When a freestanding ZrO2 membrane with (110) faces and 4 cation layers, derived from the tetragonal P42/nmc polymorph (Miller indices referred to a 3.6 × 3.6 × 5.2 Å cell, 2 H2O adsorbed per 26 Å² surface cell on each side) is calculated with HSE06 on r2SCAN+rVV10 geometries (remark: not checked against measurements; the bare film was held to its symmetry; sensitive to the arrangement of H), the ionisation potential shift relative to the clean slab (measured from the bulk valence band maximum, averaged over the two faces) is -2.23 eV.

We ran r2SCAN+rVV10 on a free-standing (110) film of 2 cation layers cut from tetragonal (P42/nmc) Hf0.5Zr0.5O2 (indexed on a 3.6 × 3.6 × 5.2 Å cell, Hf and Zr in alternate planes, with 2 H2O taken up on each face per 26 Å² cell) (remark: not checked against measurements; the bare film was held to its symmetry; sensitive to the arrangement of H) and found that its ionisation potential shift relative to the clean slab (measured from the bulk valence band maximum, averaged over the two faces) is -2.83 eV.

When an isolated slab with 6 metal-atom layers built from bulk antipolar Pbca HfO2 in the (100) orientation (2 O replaced with 2 NH per face per 26 Å² surface unit cell, indices based on a 10.0 × 5.2 × 5.0 Å unit cell) is calculated with one-shot HSE06 on r2SCAN+rVV10 orbitals and geometries (remark: not checked against measurements; sensitive to the arrangement of H), the ionisation potential shift relative to the clean slab (measured from the bulk valence band maximum, averaged over the two faces) is -1.64 eV.